First-principles data

Formula, Symmetry, System, Functional, Result
ordered ZnSn0.5Ge0.5N2, "Pc, No. 7", -, DFT (PBEsol), electron effective mass 0.11 electron masses
ScPdSi (scandium palladium silicide), -, "(11-20) slab, about 11 Å thick (on the ordered crystal's own axes), with Ag for the outermost Pd", HSE06 hybrid DFT, work function 4.40 eV